r²SCAN run on Li2Ni3F12 in #35 finished: V/N = 10.4 A^3/atom
r²SCAN run on GdPd6Pt in Fm-3m finished: V/N = 16.0 A^3/atom
r²SCAN run on Ca5Ni2N6 in #139 finished: V/N = 14.9 A^3/atom
HSE06 run on Ra2YPaO6 in #87 finished: V/N = 17.2 A^3/atom